According to binary-encounter-Bethe (BEB) theory on G0W0 levels//ωB97X-D3(BJ), gaseous SO2F (name: fluorodioxosulfur) (remark: not checked against measurements) has a total electron-impact ionization cross section at 200 eV of 5.78 Å², a total electron-impact ionization cross section at 500 eV of 3.70 Å² and a total electron-impact ionization cross section at 1000 eV of 2.33 Å².